First-principles data

Within B3PW91, CsBiS₂ in R3m, rhombohedral is found to have a calculated band gap Eg of 2.27 eV. Experimentally, CsBiS2 (γ) has a band gap of 1.1 eV.